First-principles data

[hybrid DFT (HSE06)] Ti₂V (Cmcm, no. 63): cell volume per atom = 15.7 Å³ per atom
[DFT (r2SCAN)] AgZnScSe₃ (Cm, no. 8): minimum optical phonon frequency ω_min at the Γ point (imaginary modes negative) = 33.99 1/cm
[PBEsol+DMFT] CoN (F-43m), at 3 GPa: long-time d-shell moment in the paramagnet (maximum over sites) = 0.277 μB, maximum instantaneous local moment of a d shell = 1.631 μB, quasiparticle mass enhancement 1/Z = 1.439
[r²SCAN+SOC] Pd2AuSn2 (C2/m): computed bandgap energy = 0.00 eV
[hybrid DFT (HSE06)] Rb5HBr3F (Cm): average electron effective mass = 0.78 m0
[hybrid DFT (HSE06)] Fr₆H₂Br₃Cl (Cm, no. 8): formation energy = -1.30 eV atom⁻¹
[DFT-PBEsol] SiSSe (Cc, no. 9): minimum optical phonon frequency ω_min at the Γ point (imaginary modes negative) = 78.60 1/cm, average lattice thermal conductivity at room temperature = 6.558 W/(m·K), directionally averaged lattice thermal conductivity at room temperature without isotope scattering = 6.787 W/(m·K)
[BLYP+D3(BJ)] GaAlNP (R3m), -0.5% biaxial strain in the (0001) plane: cell volume per atom = 15.7 Å³ per atom
[hybrid DFT (HSE06)] Y₃AgGa₂ (P4/mmm, no. 123): N(E) within ~0.2 eV of EF = 0.463 states/eV per atom
[DD-PBE0+SOC] LiLa₂O₃H (Immm, no. 71): computed bandgap energy = 3.47 eV
[PET-MAD-S 1.6 (machine-learned potential)] Sc₃In₂GaN₆ (P3m1, no. 156): minimum optical phonon frequency ω_min at the Γ point (imaginary modes negative) = 58.37 1/cm, average lattice thermal conductivity at room temperature = 29.05 W/(m·K), lattice thermal conductivity κ⊥ (normal to c) at room temperature = 36.16 W/(m·K), c-axis component of the lattice thermal conductivity tensor at room temperature = 14.84 W/(m·K), directionally averaged lattice thermal conductivity at room temperature without isotope scattering = 29.23 W/(m·K)
[AK13] In₆AlP₄As₃ (R3m, no. 160): average electron effective mass = 0.12 m0
[PET-MAD-S 1.6 (machine-learned potential)] Pt4SeS3 (I-42m): incompressibility = 122 GPa
[DFT-PBEsol] LiVN₂ (I4̄2d, no. 122): incompressibility = 89 GPa
[DFT (r2SCAN)] Sr₂TiNbO₆ (I4/m, no. 87), +2% strain applied along the [110] axis: N(E) within ~0.2 eV of EF = 0.222 states/eV per atom, energy relative to the unstrained structure = 4.254 meV/atom, uniaxial stress (tension positive) = 5.321 GPa
[optB86b-vdW] CaCoCu₂O₄ (P4/mmm, no. 123): computed bandgap energy = 0.00 eV
[DFT (r2SCAN)] TaNb₂Ti₂Mo (Cmmm, no. 65) (remark: without LO-TO splitting): ω_max(Γ) = 198 1/cm
[DFT (r2SCAN)] Hf₅Co (P4/mmm, no. 123): cell volume per atom = 19.9 Å³ per atom
[r²SCAN+D3(BJ)] HgB₂C₈N₈ (P3̄m1, no. 164): cell volume per atom = 16.4 Å³ per atom
[DFT-PBEsol] RhCu (P4/mmm, no. 123): c-axis Drude plasma frequency = 5.816 eV, product of resistivity and electron mean free path, averaged over directions = 4.746 10⁻¹⁶ Ω m², basal-plane resistivity scaling figure of merit (ρ0λ) = 4.342 10⁻¹⁶ Ω m², c-axis resistivity scaling figure of merit (ρ0λ) = 5.831 10⁻¹⁶ Ω m²
[DFT (r2SCAN)] In₂NP (P3m1, no. 156), -1.5% biaxial strain parallel to (0001): a-axis length = 3.794 Å, length of lattice vector c = 12.78 Å, mass per unit volume = 5.724 g/cm^3, ⟨dNN⟩ = 2.286 Å, min. N–1NN distance = 2.159 Å, distance from nitrogen to the furthest atom in its first coordination sphere = 2.266 Å
[r²SCAN+D3(BJ)-ATM] Bi₂Si₂O₇ (C2/m, no. 12), P = 6 GPa (remark: without LO-TO splitting): ω_max(Γ) = 1032 1/cm
[r²SCAN+D4] Cs2Rb3AgO2Te (Pmm2): frequency of the highest optical mode at Γ in the computed cell = 526.6 1/cm, mixing energy relative to Cs₅AgO₂Te and Rb₅AgO₂Te in the P4/mmm structure = 5.044 meV/atom
[hybrid DFT (HSE06)] CsRbH₂Cl₄ (I422, no. 97): computed bandgap energy = 6.69 eV